Calculated properties

Formula	Case	Functional	Remark	Result
HfO2(-111) (monoclinic, hydroxylated, 2.3 terminal OH nm⁻² + 2.3 bridging OH nm⁻²)	C atom (in C12H14Hf; bonded to 3 H and C; 2.4 Å above the adsorbate-free surface's top heavy atom) of the adsorbed product of the step O-H* + O-Hf(MeCp)2(OMe)* → (O)2Hf(MeCp)2* + MeOH (earlier: Hf(MeCp)2Me(OMe) binds at O-H and loses Me as CH4), adsorbate coverage of 0.76 per nm²	PBEsol ΔSCF on r²SCAN+rVV10 geometries	not checked against measurements; the product may have lower forms	core-level C 1s binding-energy shift (relative to C bonded to 3 H and C in gaseous Hf(MeCp)2Me(OMe)) -0.36 eV
α-cristobalite SiO2(101) slab with single (Q3) silanols at a coverage of 4.9 nm⁻²	C atom (in CHCl2HfO2; bonded to H and 2 O) of the adsorbed product of the step O-HfCl3* + HCOOH → O-HfCl2(O2CH)* + HCl (earlier: HfCl4 binds at O-H and loses Cl as HCl), adsorbate coverage of 0.61 per nm²	PBEsol ΔSCF on r²SCAN+rVV10 geometries	not checked against measurements; the product may have lower forms; less sure, as electrons probably drifted into a level that the hole pulls down	core-level C 1s binding-energy shift (relative to C bonded to H and 2 O in gaseous HCOOH) -0.72 eV
Ru(0001), with a quarter layer of O in hcp hollows (2×2)	C atom (bonded to 3 H and C; one of 2 alike) of intact adsorbed Ru(EtCp)2, coverage 0.99 per nm²	PBEsol ΔSCF on r²SCAN+rVV10 geometries	not checked against measurements; the hole is probably overscreened in this small cell	core-level C 1s binding-energy shift (relative to C bonded to 3 H and C in gaseous Ru(EtCp)2, after adding the adsorbate-free surface's work function) -0.18 eV
hydroxylated m-ZrO2(-111) at a bridging OH coverage of 4.5 nm⁻²	C atom (in C2H5S; bonded to 3 H and C) of reacted EtSH (split into C2H5S (on Zr) and H (on O)), adsorbate coverage of 0.75 per nm²	PBEsol ΔSCF on r²SCAN+rVV10 geometries	not checked against measurements; other products may be lower	core-level C 1s binding-energy shift (relative to C bonded to 3 H and C in gaseous EtSH) -1.64 eV